Computed values

Formula & Space group & Theory & Remark & Result & experimental value \\
\hline
Sr4Fe2O7 & C2/m, no. 12 & r2SCAN+U & - & largest site-resolved magnetic moment 3.71 μ_B; spontaneous magnetization 0.00 T; energy gain of the FM state over the most stable alternative spin configuration -235 meV per magnetic atom & - \\
FeCoSi & P3m1, no. 156 & DFT (r2SCAN) & - & largest site-resolved magnetic moment 2.88 μ_B; spontaneous magnetization 1.09 T; magnitude of the spin polarisation of the Fermi-level density of states 100 %; energy gain of the FM state over the most stable alternative spin configuration 563 meV per magnetic atom & - \\
MnFe2O4 & I-4, no. 82 & r2SCAN+U & - & largest site-resolved magnetic moment 4.05 μ_B; spontaneous magnetization 0.60 T; energy gain of the FM state over the most stable alternative spin configuration -278.8 meV per magnetic atom & MnFe2O4 (spinel, Fd-3m): ordered moment = 4.6 μB (for Mn, 4.2 K, tetrahedral A-site average, about 81% Mn, rest Fe, neutron diffraction), saturation magnetisation = 0.515 T (290 K) \\
ThCoB4 & I4/mmm, no. 139 & DFT (r2SCAN) & the magnetic order is undecided & largest site-resolved magnetic moment 0.82 μ_B; spontaneous magnetization 0.12 T; magnitude of the spin polarisation of the Fermi-level density of states 33 %; energy gain of the FM state over the most stable alternative spin configuration 2 meV per magnetic atom & - \\
InCrCl3 & C2/c & r2SCAN+U & - & largest site-resolved magnetic moment 3.47 μ_B; spontaneous magnetization 0.37 T; energy gain of the FM state over the most stable alternative spin configuration 3.2 meV per magnetic atom & - \\
LaTiOsO6 & C2/m & DFT (r2SCAN) & - & largest site-resolved magnetic moment 1.18 μ_B; spontaneous magnetization 0.00 T; energy gain of the FM state over the most stable alternative spin configuration -110 meV per magnetic atom & - \\
Mn2CoCuAs2 & I-42d, no. 122 & DFT (r2SCAN) & - & largest site-resolved magnetic moment 3.80 μ_B; spontaneous magnetization 1.03 T; magnitude of the spin polarisation of the Fermi-level density of states 97 %; energy gain of the FM state over the most stable alternative spin configuration 151 meV per magnetic atom & - \\
MnOF & P41212 & DFT (PBE) & - & largest site-resolved magnetic moment 3.08 μ_B; spontaneous magnetization 0.00 T; energy gain of the FM state over the most stable alternative spin configuration -31 meV per magnetic atom & - \\
MnFe2Ni4Sb4 & P-42m, no. 111 & DFT (r2SCAN) & - & largest site-resolved magnetic moment 3.82 μ_B; spontaneous magnetization 0.66 T; magnitude of the spin polarisation of the Fermi-level density of states 100 %; energy gain of the FM state over the most stable alternative spin configuration 105.8 meV per magnetic atom & - \\
MnAlI5 & C2/c, no. 15 & r2SCAN+U+rVV10 & - & largest site-resolved magnetic moment 4.58 μ_B; spontaneous magnetization 0.00 T; energy gain of the FM state over the most stable alternative spin configuration -9 meV per magnetic atom & - \\
EuPd2Bi2 & P4/nmm, no. 129 & DFT (r2SCAN) & - & largest site-resolved magnetic moment 6.90 μ_B; spontaneous magnetization 0.00 T; magnitude of the spin polarisation of the Fermi-level density of states 0.0 %; energy gain of the FM state over the most stable alternative spin configuration -7 meV per magnetic atom & - \\
Mn5CoGa2 & Amm2, no. 38 & DFT (r2SCAN) & - & largest site-resolved magnetic moment 3.80 μ_B; spontaneous magnetization 1.25 T; magnitude of the spin polarisation of the Fermi-level density of states 11 %; energy gain of the FM state over the most stable alternative spin configuration -48 meV per magnetic atom & - \\